Computed values

According to PBEsol, monoclinic Be1 Sn2 Te4 Zn1 (space group C2/m) (-1% biaxial strain in the (001) plane) has a N(E) within ~0.2 eV of EF of 0.286 states/eV per atom, an E_strain of 1.218 meV/atom and an avg. in-plane stress (+ = tension) of -0.786 GPa.
According to OFR2, cubic Co4 Ir1 Zr1 (space group F-43m) has a N(E) within ~0.2 eV of EF of 1.144 states/eV per atom, a near-EF spin polarization of -61.15 % and a maximum site-projected spin moment of 1.531 Bohr magnetons.
At the HSE06 level, trigonal S1 Se1 Sn1 Zn1 (space group P3m1) (+2% biaxial strain in the (0001) plane) shows a computed minimum vertical band gap of 1.371 eV and a hole effective mass (harmonic mean over directions) of 0.399 m0.
At the WC level, monoclinic ordered ZrIrSi₀.₇₅Ge₀.₂₅ (space group Pm) (remark: doubtful: it includes the strain energy of another functional's geometry) shows a formation energy from the elements of -1.1 eV atom⁻¹.
At the r2SCAN+D3(BJ) level, monoclinic arsenic pentachloride (space group C2/m) (at 2 GPa) shows a computed bandgap of 1.6 eV.
At the EV93 level, monoclinic C₁₄H₂₀CuF₁₂N₂O₂ (space group P2/c) (at 1.5 GPa) shows a maximum site-projected spin moment of 0.562 Bohr magnetons.
According to r2SCAN+SOC, hexagonal Mo1 N2 Zr1 (space group P-6m2) (remark: doubtful) has an average electron speed at the Fermi level of 2.568 10⁵ m/s.
At the BLYP level, tetragonal Pd1 Sb2 U1 (space group P4/nmm) shows a net spin moment of 0.0 μ_B/atom.
According to HSE06, cubic ordered K₀.₂₅Li₀.₇₅TaO₃ (space group Im-3) has a computed minimum vertical band gap of 4.012 eV.
According to r2SCAN, HfTaRu2O8 (space group C2/m) has a net spin moment of 0.2 μ_B/atom.
According to r2SCAN, monoclinic C₄H₁₂CuN₂O₄ (space group P2₁/c) (at 1 GPa) has a hole effective mass (harmonic mean over directions) of 4.768 m0 and a maximum site-projected spin moment of 0.621 Bohr magnetons.
According to mBJ, trigonal In1 O3 Si1 (space group P-31m) (-3% uniaxial strain along [1-100], other dimensions held) has an average electron effective mass of 0.47 m0.
According to rev-vdW-DF2, trigonal Cr2 Pd1 Te6 (space group P-31m) has a formation energy from the elements of -0.2 eV atom⁻¹.
According to rev-vdW-DF2, trigonal Hf3 S1 Te5 (space group P3m1) has a N(E) within ~0.2 eV of EF of 0.258 states/eV per atom.
According to r2SCAN, tetragonal Ga1 Ni3 (space group I4/mmm) (+1.5% uniaxial strain along [110]) (remark: doubtful: the average over energy may be far from the value at the Fermi level itself, and can even change the other way) has a N(E) within ~0.2 eV of EF of 1.265 states/eV per atom.
At the GFN1-xTB (tight binding) level, rhombohedral C3 Ti1 V3 (space group R3m) (+3% biaxial strain in the (0001) plane, other dimensions held) shows an E_strain of 26.92 meV/atom and an avg. in-plane stress (+ = tension) of 11.71 GPa.